Computed values

Calculations on anatase TiO2 with 1 Y for Ti and 1 interstitial H in 8 formula units (lowest arrangement found, stress-free, space group P1, the ideal anatase cell's axes a ≤ b, single domain at 0 K and fixed strain) with DFT (LDA) (remark: the same calculation in r2SCAN+rVV10 missed its lab check; the cell is polar, so this may be a frozen ferroelectric's response) yield a large-signal ε_r (E ∥ b, ±1 MV/cm) of 43.5, an induced polarization along b at 1 MV/cm (stiffer sense) of 3.72 μC cm⁻², a stored energy density U under an electric field of 1 MV/cm in the less polarizable sense along b of 1.83 J/cm³, a field-induced polarization at 1 MV/cm along b in the softer sense of 3.81 μC cm⁻² and a stored energy density ∫E dP from 0 to 1 MV/cm along b, on the softer side of the P–E curve of 1.89 J/cm³.